Calculated properties

According to HSE06@PBE, ordered Ge$_{0.5}$Si$_{0.5}$O$_{2}$ in Cmmm (constrained to the HfSiO$_{4}$ lattice) has a calculated band gap of 2.46 eV. According to PBEsol, TiSiC$_{2}$ in P6$_{3}$mc has a V/N of 11.6 Å^3/atom.